When Si-substituted HfO2 with the tetragonal P42/nmc structure and an Si cation fraction of 6.25% (clamped to the polar phase's (111) plane at +1% biaxial strain, in its own lowest orientation, one quasi-random Hf30Si2O64 cell) is calculated with GGA-PBEsol (remark: not checked against measurements; the tetragonal cell is distorted, and is tetragonal only on average), the min(apc, bpc, cpc) is 5.005 Å, the intermediate axis length of the pseudocubic unit cell is 5.092 Å and the length of the longest pseudocubic cell edge is 5.177 Å.
We ran RPBE//r2SCAN+rVV10 on the reaction Ga(OCH3)* + 2 F* → Ga vacancy + GaF2(OCH3)(g) at a top Ga atom (originally bonded to 3 F and 2 O) on fluorinated β-Ga2O3(010), with 11.6 F per nm² (1.37 nm² cell) (remark: not checked against measurements; the surface is metastable, as it has a lower form) and found that its energy to desorb the etch product is 2.42 eV.